Simulation summary

When InNbO4 (space group P2/c) is calculated with DFT-PBEsol, the CBM effective mass is 1.09 mₑ.